Computed values

## the gas-phase dissociation AlHI2 → AlI2 + H
r2SCAN-D4//ωB97X-D3(BJ) results
remark: not checked against measurements
BDE(0 K): 3.21 eV